Formula, Symmetry, System, Theory, Remark, Result
YCN2F, Cmcm, -, PET-OMAD-S (machine-learned potential), -, mean atomic volume 11.5 Å³ per atom
La2Au3Ag, Pmm2, -, r2SCAN, -, formation enthalpy -0.76 eV atom⁻¹
CaPdTe, P-6m2, -, rev-vdW-DF2, -, DOS near E_F (about ±0.2 eV) 0.216 states/eV per atom; average v_F 4.260 10⁵ m/s; Voigt–Reuss–Hill shear modulus 13.84 GPa; polycrystalline Young's modulus (Hill) 38.58 GPa; c11 112.5 GPa; c12 100.3 GPa
LaLiTe2, R-3m, -, r2SCAN, -, mean atomic volume 32.1 Å³ per atom
Sr4As2ClBr, P2/m, +2% biaxial strain in the (100) plane, r²SCAN+D4, -, mean high-frequency relative permittivity 5.022; direction-averaged n(0) 2.241
SrAg2Se2, I4/mmm, -, PBEsol, doubtful, directional harmonic mean hole mass ⟨1/m_h*⟩⁻¹ 0.799 mₑ
Sn2Ge2STe3, R3m, "under biaxial strain of +3% in the (0001) plane, other dimensions fixed", HSE06, -, calculated VBM–CBM gap 0.86 eV
HfZrTa2Si2, I4mm, -, PBEsol, -, c33 350.9 GPa; c44 88.88 GPa; ν (Hill average) 0.324